First-principles data

rock-salt MgO, Fe-on-Mg substitution, charge +1, 5 unpaired electrons by GGA-PBEsol → Fe–O distance to the 6 nearest O neighbors 2.06 Å, Fe–O bond-stretching force constant (6 nearest O neighbours) 1.8 eV/Å²
α-Ga2O3, Fe-on-Ga substitution, neutral, 5 unpaired electrons by GGA-PBEsol → Fe–O distance to the 3 nearest O neighbors 1.93 Å, Fe–O bond-stretching force constant (3 nearest O neighbours) 6.4 eV/Å², Fe–O distance (4th to 6th nearest O atoms) 2.13 Å, radial spring constant between iron and the 4th to 6th closest oxygen atoms 1.3 eV/Å²
bixbyite In2O3 (space group Ia-3), interstitial Fe, charge +3, 5 unpaired electrons by HSE → Fe–O distance to the 3 nearest O neighbors 1.97 Å, Fe–O bond-stretching force constant (3 nearest O neighbours) 4.2 eV/Å², Fe–O distance (4th to 6th nearest O atoms) 2.24 Å, radial spring constant between iron and the 4th to 6th closest oxygen atoms -1.8 eV/Å², distance between Fe and its nearest In neighbour 2.66 Å, Fe–In stretching force constant for the nearest In atom 7.0 eV/Å²
alpha-Al2O3 (space group R-3c), Fe on Al's site, charge +2, 3 unpaired electrons by r²SCAN → Fe–O distance to the 3 nearest O neighbors 1.81 Å, Fe–O bond-stretching force constant (3 nearest O neighbours) 11.2 eV/Å², Fe–O distance (4th to 6th nearest O atoms) 1.92 Å, radial spring constant between iron and the 4th to 6th closest oxygen atoms 5.7 eV/Å²
rutile SnO2 (space group P4_2/mnm, #136), Fe-on-Sn substitution, charge +1, 3 unpaired electrons by HSE → Fe–O distance to the 4 nearest O neighbors 1.90 Å, Fe–O bond-stretching force constant (4 nearest O neighbours) 3.8 eV/Å², Fe–O distance (5th to 6th nearest O atoms) 1.93 Å, radial spring constant between iron and the 5th to 6th closest oxygen atoms 2.0 eV/Å²
monoclinic HfO2 (space group P2_1/c, #14), Fe-on-Hf substitution, charge -1, 5 unpaired electrons by GGA-PBEsol → 4th shortest Fe–O interatomic distance 2.15 Å, Fe–O stretching force constant for the 4th nearest O atom -0.4 eV/Å², 5th shortest Fe–O interatomic distance 2.23 Å, Fe–O stretching force constant for the 5th nearest O atom -0.9 eV/Å², 6th shortest Fe–O interatomic distance 2.31 Å, Fe–O stretching force constant for the 6th nearest O atom -2.1 eV/Å²